With r2SCAN+U, we obtain for MnTi2O6 (P42/mnm) a theoretical density of 4.52 g/cm^3 and a decomposition energy ΔE_d (compound minus competing phases) of 17 meV per atom. With r2SCAN, quasi-harmonic to first order, we obtain for HfTiTa2Al3 (P-6m2) an average linear CTE at room temperature (r2SCAN) of 7.6 ×10⁻⁶ K⁻¹, a r²SCAN mean coefficient of linear thermal expansion (CLTE) between 300 and 1000 K of 8.2 ×10⁻⁶ K⁻¹, an average Grüneisen parameter at room temperature (r2SCAN) of 1.52 and a constant-volume thermal pressure coefficient at room temperature from the r2SCAN functional of 3.38 MPa/K. With r²SCAN, we obtain for the (100) Cd₂ZnAlSi₂As₅Se surface (P1) a specific surface energy of 0.48 J/m^2. With r²SCAN, we obtain for V₂C (divanadium carbide) (P3̄m1) a r2SCAN λ⟨ω²⟩ with spin-orbit correction where applied of 252 meV² and a logarithmic average phonon frequency ω_log in r2SCAN, including any spin-orbit correction of 25.8 meV.